rhombohedral Al3GaO6 in R32; r2SCAN meta-GGA (remark: doubtful: it includes the strain energy of another functional's geometry); configurational energy (R3 ordering taken as zero) 7.735 meV atom⁻¹